First-principles data

| crystal | method | remark | activation energy relative to the separately adsorbed reactants [eV] |
|---|---|---|---|
| the reaction H2* + I* → HI* + H* on Al/Sc-terminated Al3Sc(111) | RPBE//rev-vdW-DF2 | a lower path, on which other bonds change too, may exist | 1.54 |
| CHCHCHC* + O* → CCHCHC* + OH* on Mo(110) | RPBE//rev-vdW-DF2 | - | 1.36 |